the reaction Al(CH3)3F* + MoF5* → Al(CH3)2F* + Mo(CH3)F5* on Mo(321) / harmonic transition-state theory on rev-vdW-DF2 (remark: this method missed its lab check on barriers; a bond is so stretched that an adsorbate may be little more than its pieces; the barrier may be far too high, as the path may not begin at the reactant's lowest pose; only an estimate, as no saddle converged) / log10 k_fwd (s⁻¹ per site, unit coverages) at 200 °C: 0.6 / log10 k_fwd (s⁻¹ per site, unit coverages) at 300 °C: 2.7 / log10 k_fwd (s⁻¹ per site, unit coverages) at 400 °C: 4.2
the reaction CH3C(CH3)C(CH3)CH3* → CH3C(CH2)C(CH3)CH3* + H* on Ru(10-11) / harmonic transition-state theory on rev-vdW-DF2 (remark: this method missed its lab check on barriers) / log10(k_1/s⁻¹), forward step, T = 200 °C: 10.9 / log10(k_1/s⁻¹), forward step, T = 300 °C: 11.1 / log10(k_1/s⁻¹), forward step, T = 400 °C: 11.2 / log10(k_rev/s⁻¹) at 300 °C, per site at unit coverages: 4.7 / log10 γ at 300 °C, γ = reaction probability per gas-surface collision: 0.0